First-principles data

We ran r2SCAN+rVV10 on an isolated HfO2(111) slab of 5 cation planes built from the cubic P-43m phase (at +3% biaxial strain, bare, held to its symmetry) (remark: not checked against measurements) and found that its energy of the equally strained parent crystal relative to the unstrained bulk monoclinic (P21/c) phase is 202.6 meV per cation.
When a slab model of the orthorhombic Pbcn ZrO2 (100) surface (free-standing, 6 cation layers) (5.0 × 5.6 × 5.2 Å cell setting, +3% equibiaxial strain, adsorbate-free) is calculated with HSE06 on r2SCAN+rVV10 geometries (remark: not checked against measurements), the energy of the equally strained parent crystal relative to the unstrained bulk monoclinic (P21/c) phase is 113.7 meV per cation.